Simulation summary

formula  system  method  remark  result
Sb at the Σ9 symmetric tilt grain boundary with [1-10] tilt axis and (221) habit plane in fcc Cu  Γ = 1/0.77 atoms/nm²  RPBE  the same calculation in r2SCAN missed its lab check  ΔE_seg for the most stable segregation site, bulk Cu substitutional reference (negative = attractive) -0.29 eV
fluorine at the coincidence-lattice interface of copper (111) with the tantalum-terminated (0001) face of WC-type TaN  substitution at the most open Cu site, coverage one solute per 0.66 nm², 4 and 3 surface cells matched, relative rotation 30°, TaN strained -0.6% and -0.6%  r2SCAN  not checked against measurements; an idealized interface, with no sites tried inside the TaN; the two sides sheared, so it depends on the coverage  segregation energy ΔE_seg from a bulk Cu substitutional site (negative if bound) -0.78 eV
In at the coincidence interface of Cu(111) with N-terminated TiN(111)  substituting on the most open Cu site, one solute atom per 0.66 nm², matched at 4:3 surface cells, rotated by 30°, TiN strained by -2.4% and -2.4%  r2SCAN  not checked against measurements; an idealized interface, with no sites tried inside the TiN  segregation energy ΔE_seg from a bulk Cu substitutional site (negative if bound) 0.01 eV